Simulation summary

## MnF3 in I41/a
r2SCAN+U results
crystal density: 2.65 g/cm³
formation energy ΔE_cp relative to the most competing phases: 20 meV/atom
experiment: MnF3 (triclinic, distorted rhombohedral, P-1): density = 3.66 g/cm³ (powder, X-ray diffraction)